{"formula": "orthorhombic Au₅Pt", "sg": "Cmmm", "xc": "r²SCAN", "colour CIELAB (L*)": 83, "colour CIELAB (a*)": -1, "colour CIELAB (b*)": 8, "colour CIELAB (C*)": 8}
{"formula": "tetragonal Br₂ClMnTl", "sg": "P4/mmm", "xc": "r2SCAN+U+rVV10", "sizes of spin moments (with spin-orbit coupling, Mn) [μB]": 4.39}
{"formula": "CaBi2O4", "sg": "Cm", "xc": "r²SCAN", "calculated least direct gap with spin-orbit coupling [eV]": 1.88}
{"formula": "tetragonal AuCuHf", "sg": "P4/mmm", "xc": "r²SCAN", "absorption of a small sphere in water (400 to 700 nm) [μm²/μm³]": 13, "absorption of a small sphere in water (700 to 1350 nm) [μm²/μm³]": 5.2}
{"formula": "monoclinic C₁₂H₉F₆N₄P", "sg": "P2₁", "xc": "r2SCAN+rVV10 shifted to the HSE06 gap", "refractive index at long wavelengths": 1.65, "electronic permittivity": 2.73, "refractive index at 589 nm": 1.69, "birefringence at long wavelengths": 0.212, "birefringence at 589 nm": 0.237, "Abbe number": 26}
{"formula": "monoclinic Li₃Ni₂O₆Ru", "sg": "C2/m", "xc": "r2SCAN+U shifted to the HSE06 gap", "calculated onset above band gap [eV]": 0.22, "onset of direct absorption at 10 per μm [eV]": 2.25, "direct absorption at 589 nm [per μm]": 0.00, "efficiency of an ideal solar cell 0.5 μm thick by direct absorption [%]": 16.9}
{"formula": "CaCo2SiP", "sg": "I4mm", "xc": "r²SCAN", "log moment slope with log volume": 5.06, "hydrostatic bulk modulus [GPa]": 110}
{"formula": "LiBa3TaO6", "sg": "R-3c", "xc": "r²SCAN", "bulk modulus [GPa]": 93}